DFT results

Compound; Symmetry; Case; Functional; Result
SnSi11; C222; -0.75% biaxial strain in the (001) plane; DFT-PBEsol; "electronic density of states near the Fermi level (within about 0.4 eV) 0.363 states/eV per atom; mean in-plane normal stress in the tension-positive convention -1.764 GPa"
Cu3Au3Li4Ge2; Cm, monoclinic; +2.4% biaxial strain in the (010) plane; PET-MAD-S 1.6 (machine-learned potential); V/N 16.7 Å^3/atom
HfSeTe; P3m1, trigonal; -; PBE+D3(BJ); V/N 26.5 Å^3/atom
Au; Im-3m, cubic; -; AM05; "electronic density of states near the Fermi level (within about 0.2 eV) 0.281 states/eV per atom; mean Fermi velocity ⟨vF⟩ 14.02 10⁵ m/s"
Zn3GeSSe2Te; Pm, monoclinic; -; DFT-PBE; mean bond length between the Ge site and its 4 nearest neighbours 2.731 Å
CoPd; P3m1; +1.2% uniaxial strain along [0001]; EAM (force field); V/N 13.2 Å^3/atom
BiCuH4; Cmmm, orthorhombic; at 2 GPa; rev-vdW-DF2; V/N 10.9 Å^3/atom
Tc2ThSi2; I4/mmm, tetragonal; +0.8% biaxial strain in the (001) plane; DFT-r2SCAN; V/N 17.9 Å^3/atom